{"formula": "C", "sg": "Fd-3m", "case": "-1% uniaxial strain along [001]", "xc": "LDA", "energy relative to the unstrained cell [meV/atom]": 1.920, "uniaxial stress, positive in tension [GPa]": -10.78}
{"formula": "Sc2GaIn3N6", "sg": "No. 8", "case": "under biaxial strain of -3% in the (100) plane, other dimensions fixed", "xc": "PBEsol", "remark": "doubtful", "hole mass (harmonic mean over directions) [m_e]": 0.468}